First-principles data

compound, symmetry, method, net spin moment (with spin-orbit coupling) [μB per formula unit]
Sc10Ge3Te3, P-62m, r2SCAN meta-GGA, 2.84
Zr11Pt4Zn9, Cmmm, r2SCAN meta-GGA, 1.26
IrSrBa2, Cmcm, r2SCAN+rVV10, 0.17
Ba8PtIn2, C2/m, r2SCAN meta-GGA, 1.54